clean rhodium (111) surface, ordered monolayer of the alkyne C20H38 (R-C≡CH → RCC* + ½ H2, R = octadecyl), packing density 4.6 molecules/nm², 2 per supercell by rev-vdW-DF2 -> tail gauche bond count 0 per cell, mean number of surface anchoring bonds 5.5 per molecule, mean d(C_mol–Rh_surf) 2.12 Å
IrSi in Pnma, Co migration by the interstitial mechanism, axes b < a < c by DFT (r2SCAN) (remark: not checked against measurements) -> migration barrier E$_{m}$ (∥ [010]) 2.01 eV, in-plane migration barrier, (100) plane 2.22 eV, migration energy for three-dimensional diffusion 2.33 eV, dissolution energy of Co at the rate-limiting saddle point (reference: bulk cobalt) 3.07 eV